Computed values

| crystal | space group | method | theoretical band gap [eV] |
|---|---|---|---|
| Cr(SO4)F | P-1 | r2SCAN+U | 3.2 |
| NiTeS | Pmn21 | HSE06 | 0.8 |